Simulation summary

When a substitutional vanadium impurity at the titanium site in Ti2MnSe6 in C2/m (1 in 6) is calculated with PBEsol+DMFT, the largest local d moment surviving at long times in the paramagnet is 3.093 μ_B and the max. instantaneous d moment is 3.335 μ_B. We ran PBEsol+DMFT on Hf5NbC3 in P31m and found that its largest local d moment surviving at long times in the paramagnet is 0.099 μ_B, its max. instantaneous d moment is 1.690 μ_B and its mass enhancement factor is 1.017.